Simulation summary

According to DFT-PBEsol, rhombohedral ZnHg3STe3 [R3m] (remark: without LO-TO splitting) has a maximum zone-center phonon frequency (no LO-TO splitting) of 269 cm^-1.
At the DFT (r2SCAN) level, tetragonal WGeO4 [P4/mmm] shows an electronic DOS in a window of about ±0.2 eV centered on the Fermi energy of 0.547 states/eV per atom.
At the DFT (r2SCAN) level, rhombohedral La2OSeF2 [R-3m] (P = 16 GPa) shows an average volume per atom of 16.3 A^3/atom.
According to DFT (LDA), orthorhombic RuTaSc [Pmmm] has a calculated energy gap of 0.00 eV.
According to DFT-PBEsol, hexagonal Co3Ti2Ge [P63/mmc] has an electronic DOS in a window of about ±0.4 eV centered on the Fermi energy of 1.157 states/eV per atom, a modulus of rigidity (Hill average) of 79.00 GPa, a VRH Young's modulus of 210.9 GPa, a single-crystal elastic constant C11 of 376.2 GPa, a single-crystal elastic constant C12 of 114.3 GPa and a single-crystal elastic constant C13 of 139.0 GPa.
At the hybrid DFT (HSE06) level, LiLaTi2O6 [R3] shows a calculated lowest direct bandgap of 4.397 eV and a hole eff. mass (directional harmonic avg.) of 2.698 m₀.
According to DFT (r2SCAN), hexagonal WTaN2 [P-6m2] has an electronic DOS in a window of about ±0.2 eV centered on the Fermi energy of 0.417 states/eV per atom and an average Fermi velocity of 5.414 10⁵ m/s.
According to rVV10, triclinic C14H12N2Se4 [P-1] has an average volume per atom of 11.1 A^3/atom.
According to vdW-DF3-opt2, hexagonal Al4Hf5 [P63/mcm] has a calculated energy gap of 0.00 eV.
In the lab, MnTe2 (pyrite, Pa-3) shows a bulk modulus of 32.4 GPa. At the vdW-DF-cx level, 1T-MnTe2 [P-3m1] shows a compression modulus of 41 GPa.
According to hybrid DFT (HSE06), rhombohedral MoWO6 [R3m] (-1.5% (0001) biaxial strain) has an average volume per atom of 13.8 A^3/atom.
According to SevenNet-0 (machine-learned potential), cubic Mo3Cr [Fm-3m] (P = 5 GPa) has a compression modulus of 261 GPa.
At the DFT-PBEsol level, CaCoIn [Pnma] (at 0.5 GPa) shows an electronic DOS in a window of about ±0.4 eV centered on the Fermi energy of 0.992 states/eV per atom.
According to rev-vdW-DF2, monoclinic CoI3 [C2/m] (+1.6% strain applied along the [010] axis) has a strain-induced change in total energy of 1.259 meV/atom and a σ (uniaxial, tension positive) of 0.846 GPa.
At the hybrid DFT (HSE06) level, tetragonal SbGaO2Se [P4mm] (-0.75% (001) biaxial strain) shows an a-axis lattice constant of 3.722 angstrom, a c of 5.857 angstrom, a ρ of 6.191 g/cc, a mean nearest-neighbour distance of 2.122 angstrom, a minimum first-shell coordination distance d_min of Ga of 2.003 angstrom and a d_max from Ga to its first coordination shell of 2.003 angstrom.
At the optB86b-vdW level, hexagonal Co7Mo [P-6m2] shows a magnetic moment per atom of 0.84 μB/atom.
At the hybrid DFT (HSE06) level, tetragonal Ni2Fe2Co3Mn [P-4m2] (fixed MnCo3Pt2Ni2 cell) shows an electronic DOS in a window of about ±0.2 eV centered on the Fermi energy of 0.262 states/eV per atom, a spin polarization near the Fermi level of -29.79 % and a largest on-site spin moment of 3.981 μ_B.
According to DFT-PBEsol, trigonal Al4Ga2AsP5 [P3m1] has a calculated lowest direct bandgap of 1.675 eV.
At the hybrid DFT (HSE06) level, orthorhombic HgMg2SSe2 [Cmc21] (fixed Cd2HgSSe2 cell) shows a mean nearest-neighbour distance of 2.571 angstrom and a mean Mg-site bond distance (CN = 4) of 2.606 angstrom.
At the DFT (r2SCAN) level, tetragonal Pb4TiZr4Sc [P4/m] shows an electronic DOS in a window of about ±0.2 eV centered on the Fermi energy of 0.878 states/eV per atom, a modulus of rigidity (Hill average) of 51.46 GPa, a VRH Young's modulus of 131.3 GPa, a single-crystal elastic constant C11 of 156.8 GPa, a single-crystal elastic constant C12 of 68.83 GPa and a single-crystal elastic constant C13 of 70.51 GPa.
According to DFT (r2SCAN), monoclinic Ga4In3P6As [Cm] (-2.25% (100) biaxial strain) has an a-axis lattice constant of 17.76 angstrom, a b-axis length of 3.915 angstrom, a c of 9.612 angstrom, a ρ of 4.736 g/cc, a mean nearest-neighbour distance of 2.382 angstrom and a minimum first-shell coordination distance d_min of P of 2.319 angstrom.
At the r2SCAN+SOC level, rhombohedral Cu2Pt3 [R-3m] shows a formation energy per atom of -0.05 eV per atom.
According to DFT (r2SCAN), tetragonal IrFe7 [P4/mmm] has a magnetic moment per atom of 2.41 μB/atom.
At the PBEsol+DMFT level, cubic PtCo4Mo [F-43m] shows a maximum long-time d-shell magnetic moment in the paramagnetic phase of 0.483 μ_B, an instantaneous d-shell moment (maximum over sites) of 1.796 μ_B and a quasiparticle mass enhancement of 1.667.